DFT results

| Crystal | Symmetry | Functional | Largest paramagnetic-state d-shell local moment at long times [μB] | Maximum equal-time d-shell moment [μB] | Quasiparticle mass renormalisation |
|---|---|---|---|---|---|
| Hf2VSSe5 | P3m1 | PBEsol+DMFT | 1.211 | 2.035 | 2.140 |